Within RPBE at r2SCAN's lattice, Li at an interstitial site (Li_i) in silicon (tetrahedral T_d center with net charge +1) is found to have a mean bond length d_Li–Si from the defect Li to its 4 nearest Si atoms (64-atom host supercell, 1×1×1 k-mesh) of 2.441 Å.